compound & symmetry & case & method & remark & result \\
\hline
defect complex V_O + 2 H near the heterointerface of an amorphous Al$_{2}$O$_{3}$ film on amorphous InGaZnO$_{4}$ & - & distance from interface 1 into the amorphous Al$_{2}$O$_{3}$: 1.2 Å & r2SCAN meta-GGA & one site in one model; a metastable level in HSE06; the passivant doesn't stay bonded at the defect; includes a wider rearrangement of the stack; its depth differs with its charge; the same calculation in HSE06 missed its lab check & ε(+3/+2) − E$_{VBM}$, a-InGaZnO$_{4}$ 1.03 eV \\
heavily doped Ge (Fd-3m) with Bi substituting for 1.56% of the host atoms (6.8×10²⁰ cm⁻³) & - & periodic neutral impurities, r2SCAN lattice of the undoped host, spin-orbit coupling neglected, conduction band minimum taken at the L point & HSE06 on r2SCAN geometries & this method missed its lab check; the band edge that is followed isn't the host's outermost in this method & calculated host band gap change from the same number of free electrons alone (jellium countercharge, no dopant atoms) -0.028 eV \\
reaction Ti(CH3CH(CH3)OH)(CH3CH(CH3)O)(NH)* → Ti(CH3CH(CH3)O)(NH)* + CH3CH(CH3)OH* on N/Ti-terminated TiN(100) & - & - & optB88-vdW//rev-vdW-DF2 & the same calculation in rev-vdW-DF2 missed its lab check & energy barrier for the surface reaction from the adsorbed initial state 0.27 eV \\
one additional Cl atom incorporated in an amorphous Ta$_{2}$N matrix & - & average over structural realizations, fractional occupancy 0.5 at the lowest-energy site, at equilibrium in an ideal Cl$_{2}$ atmosphere & r2SCAN meta-GGA & not checked against measurements; the glass itself settled at a site, which makes this unsure; a most stable site has a host atom moved to another place, and a lower one may have been missed; a cell of the glass isn't fully settled; a learned potential made the glass & lg(p$_{gas}$/bar) at 25 °C -22.9; lg(p$_{gas}$/bar) at 100 °C -16.4; lg(p$_{gas}$/bar) at 400 °C -5.1 \\
first intermediate in the aqueous cleavage of the Hf-O bond of HfF3-OSi(OH)3 (a cluster model of a silicate of Hf) by F⁻ & - & 3 further explicit waters, etchant at 1 mol/L, a path on which the metal first binds the new group; at this point: with the bond whole and a new group other than water on the metal & B3LYP-D4/C-PCM & - & Hf(central)–O(leaving) bond length 2.039 Å \\
(111) face of Si with one Si–H bond per top-layer atom & - & ordered monolayer of the alkene C8H8 (Si-H* + R-CH=CH2 → Si-CH2CH2R*, R = phenyl) & r2SCAN+rVV10 on rev-vdW-DF2 geometries & not checked against measurements; a small difference, which magnifies errors & reaction energy ΔE$_{r}$ per molecule inserted into the monolayer (from 3.13 to 3.91 molecules/nm², negative if downhill) -2.2 eV; reaction energy ΔE$_{r}$ per molecule inserted into the monolayer (from 3.91 to 5.21 molecules/nm², negative if downhill) -0.8 eV \\
single Nb atom on freestanding 1H-MoSe$_{2}$ monolayer with two adjacent Se column vacancies (four Se atoms missing) & - & relaxed adsorption geometry & r2SCAN+rVV10 & - & Nb Bader charge 0.98 e; Nb magnetic moment (Hirshfeld) 0.06 μ_B; total spin magnetic moment 1 μ_B; distance of closest approach between Nb and Mo atoms 2.49 Å; distance of closest approach between Nb and Se atoms 2.63 Å \\
a-HfO$_{2}$ with an OH site density of 6.7 sites/nm² & - & reaction C3H9OSi* + H2O → C3H10OSi + OH* at a full inhibitor layer of methoxytrimethylsilane (bound by SiMe3(OMe) + H* → SiC3H9* + CH4O; 2.5 per nm²), in-plane cell area 1.19 nm² & r2SCAN+rVV10 & one patch of a glass that a learned potential made & q$_{Bader}$ of the reacting Hf atom at the transition state 2.76 e; q$_{Bader}$ of the reacting H atom at the transition state 0.64 e \\
wurtzite AlN with Gd on 16.7% of the cation sites & - & (0001) film at +1% biaxial strain, one quasi-random Al40Gd8N48 cell, single domain & r2SCAN meta-GGA & the same calculation in r2SCAN+rVV10 missed its lab check & clamped-film piezoelectric coefficient d$_{33}$,f along the film normal 6.06 pm/V \\
Σ29(520) symmetric tilt grain boundary about the [001] axis in fcc Au & - & - & r2SCAN meta-GGA & may depend on the cell's size & radius of the largest sphere that contains no nucleus 2.28 Å \\
ionization equilibrium [Y(HO$_{2}$)$_{2}$(H$_{2}$O)$_{5}$]⁺ ⇌ H⁺ + [Y(HO$_{2}$)$_{2}$(OH)(H$_{2}$O)$_{3}$] + H$_{2}$O in aqueous media & - & ligand, in any protonation state: peroxide & PBE0-D3(BJ)/SMD//B3LYP-D4 with 12 explicit outer waters & the same calculation in ωB97M-V/SMD missed its lab check; the method's mean absolute error on like measurements is 2.2 log units & pK_a at 25 °C 5.5 \\
bare W(110) slab & - & MoO2Cl2 adsorbed on a full inhibitor layer of butanethiol (bound by BuSH → C4H9* + S* + ½ H2; 2.7 per nm²), less one molecule per cell,, 1.48 nm² periodic slab, gas held at 10 Pa & transition-state theory on r2SCAN+rVV10 & not checked against measurements; with estimated vibrations & log10 of the equilibrium fractional coverage by the intact molecule at 400 °C, ignoring reactions 0.0 \\
cubic Mo & Im$\bar{3}$m & $\mathrm{P_{i}}$, lowest-energy site, P coordinated by 6 Mo, relative to gas-phase P2 & r2SCAN meta-GGA & not checked against measurements & solution energy E$_{sol}$ excluding zero-point energy 2.93 eV; E$_{sol}$ (with ZPE) 3.00 eV \\
one molybdenum atom on an unsupported, defect-free monolayer of 1T-PtSe$_{2}$ & - & at the minimum-energy position & r2SCAN+rVV10 & - & magnitude of z relative to the sheet midplane 0.42 Å; Mo Bader charge 1.27 e; Mo magnetic moment (Hirshfeld) 1.41 μ_B; total spin magnetic moment 2 μ_B; distance of closest approach between Mo and Se atoms 2.40 Å; distance of closest approach between Mo and Pt atoms 2.54 Å \\
amorphous WO3 with 4.1 OH per nm² (a model of tungsten's native oxide) & - & reaction MoO2(acac)2 → MoO2(acac)* + acac* (MoO2(acac)2 = bis(acetylacetonato)dioxomolybdenum), 1.46 nm² cell & r2SCAN+rVV10 & not checked against measurements; one patch of a glass that a learned potential made & reaction energy before product desorption, relative to the separated reactants -2.06 eV \\
amorphous Ga$_{2}$O$_{3}$ & - & Ga atom (with a share of the trapped electrons; neighbours O at 1.86, 1.90 and 1.98 Å; nearest metal Ga at 2.40 Å; 2.73 Å from the defect) at interstitial H (charge -1; as a hydroxyl; nearest metals Ga at 2.5 Å, Ga at 2.5 Å, Ga at 2.6 Å, Ga at 2.7 Å and Ga at 2.7 Å) & HSE06 on r2SCAN geometries & such values missed their lab check; a learned potential made the glass; metals trap two of the electrons, and in HSE06 such forms are almost never as stable as charge +1; includes a lasting rearrangement of the glass & nuclear quadrupole coupling constant C_Q of ⁷¹Ga -32.7 MHz; quadrupolar asymmetry parameter η$_{Q}$ 0.70 \\